First-principles data

| crystal | symmetry | system | theory | result | experiment |
|---|---|---|---|---|---|
| antiperovskite Y<sub>3</sub>TlC | - | - | r2SCAN | density 6.78 g/cm³; energy above competing phases -163 meV/atom; cohesive energy 5.05 eV/atom; states at Fermi level 0.06 per eV per atom | - |
| UPtAs | P-3m1 | - | r2SCAN | density 13.34 g/cm³; energy above competing phases -17 meV/atom; cohesive energy 5.68 eV/atom; states at Fermi level 0.63 per eV per atom | - |
| Be<sub>2</sub>ZnP<sub>2</sub> | Ibam, orthorhombic | non-spin-polarized | r²SCAN+rVV10 | density 3.15 g/cm³; cohesive energy 3.56 eV/atom | - |
| SrNiSnH2 | P63/mmc | - | r2SCAN | density 5.71 g/cm³; energy above competing phases 60 meV/atom; cohesive energy 3.30 eV/atom; states at Fermi level 0.48 per eV per atom | - |
| Ag<sub>3</sub>Ti<sub>2</sub>F<sub>14</sub> | P1, triclinic | - | r²SCAN+U | density 3.12 g/cm³; energy above competing phases 44 meV/atom | - |
| BiCd4O(BO3)3 | Cm | - | r2SCAN | density 6.43 g/cm³; energy above competing phases 2 meV/atom; cohesive energy 4.84 eV/atom | - |
| orthorhombic SrRbCl3 | Pnma, No. 62 | - | r²SCAN+rVV10 | density 3.09 g/cm³; energy above competing phases 15 meV/atom; cohesive energy 4.02 eV/atom | - |
| brannerite-type CdV<sub>2</sub>O<sub>6</sub> | - | - | r2SCAN | density 4.80 g/cm³; energy above competing phases -15 meV/atom; cohesive energy 5.35 eV/atom | density = 4280 kg/m³ |
| LaCu<sub>4</sub>Mn<sub>3</sub>O<sub>12</sub> | Im-3, cubic | - | r2SCAN | density 6.27 g/cm³; energy above competing phases 140 meV/atom; cohesive energy 4.73 eV/atom | - |
| NaAlSe<sub>2</sub> | I4/mcm, tetragonal | - | r2SCAN | density 3.73 g/cm³; energy above competing phases 24 meV/atom; cohesive energy 3.64 eV/atom | - |
| rhombohedral LaFeO<sub>3</sub> | R-3c, rhombohedral | - | PBE+U | density 6.47 g/cm³ | LaFeO3 (orthorhombic, Pnma): density = 6.63 g/cm³ |
| HfH<sub>2</sub>(BH<sub>4</sub>) | Pban, orthorhombic | - | r²SCAN+D4 | density 5.95 g/cm³; energy above competing phases 105 meV/atom; states at Fermi level 0.15 per eV per atom | - |
| MgMn<sub>2</sub>N<sub>2</sub> | P4<sub>2</sub>/nmc, tetragonal | - | r2SCAN | density 4.42 g/cm³; energy above competing phases 130 meV/atom; cohesive energy 4.12 eV/atom | - |
| Li2Ca5Ag | P4/mmm | - | PBE | density 2.07 g/cm³; energy above competing phases 30 meV/atom; cohesive energy 1.99 eV/atom; states at Fermi level 0.96 per eV per atom | - |
| Cs<sub>2</sub>Se<sub>3</sub> | Cmc2<sub>1</sub>, orthorhombic | - | PBE | density 4.10 g/cm³; energy above competing phases -28 meV/atom; cohesive energy 2.70 eV/atom | - |
| Li<sub>4</sub>Fe<sub>5</sub>(PO<sub>4</sub>)<sub>6</sub> | P-1, triclinic | - | r2SCAN | density 3.31 g/cm³; energy above competing phases 28 meV/atom; cohesive energy 5.24 eV/atom | - |
| InPS<sub>4</sub> | I-4, tetragonal | - | PBE | density 2.90 g/cm³; energy above competing phases -9 meV/atom; cohesive energy 3.38 eV/atom | density = 3.16 g/cm³ (tetragonal) |
| Pt<sub>2</sub>GeSiTe<sub>2</sub> | P2<sub>1</sub>, monoclinic | - | r²SCAN+rVV10 | density 10.22 g/cm³; energy above competing phases 23 meV/atom; cohesive energy 4.88 eV/atom | - |
| MnScTiO<sub>4</sub> | C2/c, monoclinic | - | r²SCAN+U+rVV10 | density 4.22 g/cm³; energy above competing phases 27 meV/atom | - |
| AgAuI4 | P21/c | - | optB86b-vdW | density 6.79 g/cm³; states at Fermi level 0.086 per eV per atom | - |
| La<sub>3</sub>Cd<sub>2</sub>I | P4/mmm, tetragonal | - | PBE | density 6.84 g/cm³; energy above competing phases 58 meV/atom; cohesive energy 3.11 eV/atom; states at Fermi level 1.01 per eV per atom | - |
| NaMnCrCl<sub>6</sub> | P-31c, trigonal | - | PBE | density 2.86 g/cm³; energy above competing phases 87 meV/atom; cohesive energy 3.19 eV/atom | - |
| Sr4Co3O9 | Imm2 | - | r²SCAN+U | density 5.48 g/cm³ | - |
| TbPtGe | Pnma, orthorhombic | - | PBE | density 11.92 g/cm³; energy above competing phases 7 meV/atom; states at Fermi level 0.44 per eV per atom | - |